## tetragonal AgMgGaTe3 (space group P-4)
HSE06+D3 results
net magnetic moment: 0.00 μB per atom

## Y12Co6Ag (space group Im-3)
r2SCAN meta-GGA results
net magnetic moment: 0.04 μB per atom